First-principles data

DFT-LDA gives a 2D sheet of GaInSe₂ (P3m1) (1 layer thick) a theoretical smallest valence-to-conduction band gap at the same k-point of 1.678 eV.
r2SCAN+D3(BJ)-ATM predicts that AgAu3As4O12 (C2) (remark: doubtful: it includes the strain energy of another functional's geometry) has an enthalpy of mixing ΔH_mix from the C2/c end members AgAsO₃ and AuAsO₃ of 14.26 meV per atom.
DFT-LDA gives a neutral W vacancy in a sheet of WSe2 (36-atom cell) a vacuum work function of 5.07 eV.
LAK gives alpha-quartz germanium dioxide (P3₂21) a theoretical max. energy gap near E_F of 4.149 eV and a theoretical energy gap between occupied and unoccupied states of 4.149 eV. Experimentally, GeO2 (P3221) has a band gap of 6.6 eV (hexagonal, quartz type).